First-principles data

Nb2Ni (space group Fmmm) / PBEsol / lowest Γ-point phonon frequency excluding acoustic modes (imaginary reported as negative): 128.0 cm^-1
YSbV$_{2}$O$_{8}$ (space group #3) / LAK (remark: doubtful: it includes the strain energy of another functional's geometry) / ΔH$_{f}$: -2.64 eV atom⁻¹
Zr$_{3}$S$_{3}$SeTe$_{2}$ (space group #8), -1.5% biaxial strain in the (001) plane / rVV10 / strain energy: 4.890 meV per atom / direction-averaged in-plane stress σ$_{ip}$ (positive for tension): -1.982 GPa
NaCO3 (space group R-3c) / r2SCAN / lowest Γ-point phonon frequency excluding acoustic modes (imaginary reported as negative): 106.4 cm^-1
Ca$_{2}$AuGa$_{3}$ (space group #8) / r2SCAN / ρ(300 K): 31.2 uOhm cm
Hf$_{4}$ZrN$_{4}$ (space group #87) / r2SCAN / incompressibility: 238 GPa
Ba$_{2}$HFCl$_{2}$ (space group #115) / AM05 / calculated band-gap energy: 3.85 eV
LaCuO$_{3}$ (space group #40) / HSE06 (remark: without LO-TO splitting) / top zone-centre optical mode: 681 cm^-1